formula, case, theory, remark, electronic energy of reaction [eV], reaction free energy at 200 °C with each gas at 1 bar [eV], reaction free energy at 300 °C with each gas at 1 bar [eV], reaction free energy at 400 °C with each gas at 1 bar [eV]
reaction MoCp(CO)2(NO)(g) + 2 HCHO(g) → Mo(s) + CO2(g) + 2 C2H2(g) + HCN(g) + 3 CO(g) + 2 H2(g), -, rev-vdW-DF2, "this method missed its lab check, putting depositions too far uphill", 6.01, 1.25, 0.39, -0.47
reaction Ru(Me-amd)2(CO)2(g) + 10 H2O(g) → Ru(s) + 6 CO2(g) + 4 HCN(g) + 17 H2(g), "Me-amd: N,N'-dimethylacetamidinate", RPBE//rev-vdW-DF2, "this method missed its lab check, putting depositions too far uphill", 9.67, -2.98, -4.89, -6.84
the reaction RhCp(CO)2(g) + 5 HCOOH(g) → Rh(s) + 12 CO(g) + 15/2 H2(g), -, rev-vdW-DF2, "this method missed its lab check, putting depositions too far uphill", 13.03, 2.00, 0.14, -1.74